Calculated properties

Q: What does rev-vdW-DF2 give for the reaction NH2* → NH* + H* on Ru(0001) precovered with 5.9 NH per nm² (1.02 nm² cell) (remark: this method missed its lab check on clean surfaces' barriers; counts from the reactant's rearranged layer)?
A: The reverse Ea relative to isolated adsorbed products is 1.32 eV and the ΔΔE_TS (covered − clean, each vs. gas phase) is 0.44 eV.

Task: estimate the r²SCAN+rVV10//rev-vdW-DF2 result for H loss from adsorbed AlH(CH3)2 to give Al(CH3)2* and H* on Al/Ni-terminated NiAl(110) with 12.8 atoms/nm² of predeposited Al (0.94 nm² cell) (remark: the same calculation in rev-vdW-DF2 missed its lab check on clean surfaces' barriers; an adsorbed state may be short-lived; the surface itself rearranges).
Answer: reverse Ea relative to isolated adsorbed products 0.04 eV

Q: What does RPBE//rev-vdW-DF2 give for F loss from TiF4* to give TiF3* and F* on the Si-terminated (111) facet of C54-type TiSi2 already carrying 8.8 Si adatoms per nm² (1.36 nm² cell) (remark: DFT didn't follow the whole path; the saddle is mainly another motion than the bond's breaking)?
A: The reverse Ea relative to isolated adsorbed products is 0.59 eV, the energy of the activated complex relative to the reactant in the gas phase is 0.93 eV and the ΔΔE_TS (covered − clean, each vs. gas phase) is 0.26 eV.

Q: What does r²SCAN+rVV10//rev-vdW-DF2 give for dissociation of adsorbed HF into F* and H* on Ir(111) at a F precoverage of 7.8 nm⁻² (1.03 nm² cell) (remark: the same calculation in rev-vdW-DF2 missed its lab check on clean surfaces' barriers; only an estimate, as no saddle converged; a reactant or product has no intact minimum)?
A: The reverse Ea relative to isolated adsorbed products is 0.65 eV, the energy of the activated complex relative to the reactant in the gas phase is 0.36 eV and the ΔΔE_TS (covered − clean, each vs. gas phase) is 0.14 eV.

Task: estimate the rev-vdW-DF2 result for *MoOF3 → *MoOF2 + *F on Mo(110) predosed with oxygen to 10.7 atoms nm⁻² (1.12 nm² cell) (remark: this method missed its lab check on clean surfaces' barriers; the layer rearranges into a higher form than its reference, and a lower one may exist; an adsorbed state may be short-lived; the layer has a lower arrangement that the search missed).
Answer: reverse Ea relative to isolated adsorbed products 0.98 eV

Q: What does optB88-vdW//rev-vdW-DF2 give for the reaction O2* → 2 O* on Si-terminated tetragonal MoSi2(112) precovered with 7.3 O per nm² (1.24 nm² cell) (remark: the same calculation in rev-vdW-DF2 missed its lab check on clean surfaces' barriers; the surface itself rearranges; the layer rearranges into a lower form than its reference; the layer has a lower arrangement that the search missed; counts from the reactant's rearranged layer; the top may be too high, as its layer is in a higher form than the reactant's; may include a further rebuilding of the surface)?
A: The reverse Ea relative to isolated adsorbed products is 6.17 eV.

Q: What does r²SCAN+rVV10//rev-vdW-DF2 give for the reaction H2* + Cl* → HCl* + H* on Al-terminated θ-CuAl2(001) precovered with 9.6 Cl per nm² (1.46 nm² cell) (remark: the same calculation in rev-vdW-DF2 missed its lab check on clean surfaces' barriers; the surface itself rearranges; the layer has a lower arrangement that the search missed; the barrier may be too high, as the path starts above the reactants' lowest state; may include a further rebuilding of the surface)?
A: The reverse Ea relative to isolated adsorbed products is 0.78 eV.

Task: estimate the r²SCAN+rVV10//rev-vdW-DF2 result for the reaction Co(NO)* → Co* + NO* on Co/Si-terminated CoSi(100) precovered with 15.4 Si per nm² (1.17 nm² cell) (remark: the same calculation in rev-vdW-DF2 missed its lab check on clean surfaces' barriers; the surface itself rearranges; the layer rearranges into a higher form than its reference, and a lower one may exist; the energy of spin polarization is rev-vdW-DF2's; the program warned about an electronic state; the slab's lower magnetic state isn't used).
Answer: reverse Ea relative to isolated adsorbed products 2.04 eV